At the DFT-r2SCAN level, Mo4Rh5Zn (P4/mmm) shows an energy of formation of -0.24 eV/atom.
At the DFT (LDA) level, a neutral In interstitial in InGa₃Se₄Te₂ (Cm, no. 8) (30-atom cell, from the pure elements) (remark: doubtful: it includes the strain energy of another functional's geometry) shows a defect formation energy of 0.92 eV.
At the rev-vdW-DF2 level, a 2D sheet of tin platinum sulfide Sn₂PtS₆ (C2/m, no. 12) (1 layer) shows a hole mass (harmonic mean over directions) of 0.543 m_e.
At the Stillinger-Weber (force field) level, CdZn₄Se₄Te (Imm2, no. 44) shows a bulk modulus of 65 GPa.